DFT results

When a 2D sheet of Bi<sub>2</sub>S<sub>3</sub> (bismuth sulphide) in R-3m (number of layers: 3) is calculated with HSE06@PBE, the ionization potential (IP) is 6.48 eV.
We ran DFT (PBEsol) on a 2D sheet of PbGe<sub>3</sub>SSe<sub>2</sub>Te (remark: doubtful) and found that its ionization potential (IP) is 4.20 eV.
When a 2D sheet of BiSbTe<sub>3</sub> in R3m (1-layer) is calculated with PBEsol+D3(BJ), the ionization potential (IP) is 5.11 eV.
We ran DFT-LDA on Pb<sub>2</sub>SnS<sub>2</sub>Se(11-20) surface in P3m1 (6.4 Å thick film) and found that its ionization potential (IP) is 4.71 eV.
We ran HSE06 hybrid DFT on a sheet of NaSbSeTe in Pmn21 (2 layers) and found that its ionization potential (IP) is 4.77 eV.
Experimentally, SrF2 (Fm-3m) has an ionisation energy of 10.96 eV (printed as work function, Fermi energy plus half the gap). When fluorite-type strontium difluoride(111) surface (13.3 Å thick film) is calculated with HSEsol, the ionization potential (IP) is 9.38 eV.
Experiment gives Te (P3121) an ionisation energy of 4.9 eV (photoemission threshold). When the (0001) surface of trigonal Te in P3121 (5.9 Å film) is calculated with MS2, the ionization potential (IP) is 5.70 eV.
When Ga<sub>3</sub>Al<sub>2</sub>P<sub>4</sub>As(100) surface in Imm2 (5.9 Å thick film) is calculated with DFT (PBE), the ionization potential (IP) is 5.47 eV.
We ran rSCAN on Al<sub>2</sub>AsP(11-20) surface in P3m1 (3.9 Å thick film) and found that its ionization potential (IP) is 6.13 eV.
We ran DFT (PBEsol) on the (010) surface of InGa3N4 in Cm (4.9 Å film) and found that its ionization potential (IP) is 5.49 eV.
We ran PBE0@PBE on In<sub>4</sub>AlP<sub>4</sub>Sb(100) surface in I-4 (18.7 Å thick film) and found that its ionization potential (IP) is 5.25 eV.
We ran WC on the (001) surface of NaH (sodium hydride) in Fm-3m (7.2 Å thick film) and found that its ionization potential (IP) is 4.11 eV.